First-principles data

crystal  system  theory  remark  in-plane 2D polarization [pC/m]  Z_eff per metal atom over its polar displacement [e]
monolayer TiOCl2 (NbOI2 type)  polar initial guess, then relaxed  HSE06 on r²SCAN+rVV10 geometries  not checked against measurements; another form is lower than the polar one  211  9.0